Calculated properties

Measurements on AlAs (F-43m) find a longitudinal speed of sound of 5.7 km/s (approximate, derived from GaAs/AlAs superlattice line frequencies with elastic model, along growth axis, Raman folded acoustic phonons). Measurements on AlAs (cubic, F-43m) find a Debye temperature of 417 K (300 K). Calculations on wurtzite AlAs in P63mc with DFT-r2SCAN yield a longitudinal sound velocity v_l (polycrystalline) of 6.039 km s⁻¹, a polycrystalline shear wave velocity of 3.446 km s⁻¹ and a Debye temperature (elastic) of 401.6 K.
Calculations on monoclinic La₂Zn₂AlGa in Cm, monoclinic with DFT-PBEsol yield a longitudinal sound velocity v_l (polycrystalline) of 4.271 km s⁻¹, a polycrystalline shear wave velocity of 2.562 km s⁻¹ and a Debye temperature (elastic) of 301.9 K.